Computed values

When HfCl4 adsorbed on a full inhibitor layer of tris(dimethylamino)(methyl)silane (bound by SiMe(NMe2)3 → SiC5H15N2* + C2H6N*; 1.3 per nm²), less one molecule per cell, on bare (110) face of tungsten (1.48 nm² cell) is calculated with r2SCAN+rVV10, the closest Cl···W contact, Cl of the molecule to W of the surface is 2.62 Å, the closest Hf···W contact, Hf of the molecule to W of the surface is 2.54 Å, the z-position of the precursor Hf relative to the top heavy atom of the undisturbed layer is -1.4 Å and the Bader charge of the adsorbate is -0.97 e.